Computed values

crystal	space group	system	functional	result
monoclinic Si$_4$C$_3$Ge	No. 8	-2% uniaxial strain along [001]	DFT-PBEsol	longest distance from Si to its first shell of neighbours 1.994 Å; mean transverse strain 0.496 %
Si2N2O	Cmc21	-2% uniaxial strain along [100]	DFT (LDA)	longest distance from Si to its first shell of neighbours 1.723 Å; mean transverse strain 0.405 %
MnP-type NiSi	Pnma	+3% biaxial strain in the (001) plane	DFT-PBE	longest distance from Si to its first shell of neighbours 2.751 Å; strain normal to the (001) plane -2.786 %
monoclinic Zr$_2$TaNbSi$_4$	No. 10	+2% biaxial strain in the (100) plane	DFT-r2SCAN	longest distance from Si to its first shell of neighbours 2.701 Å; strain normal to the (100) plane -2.730 %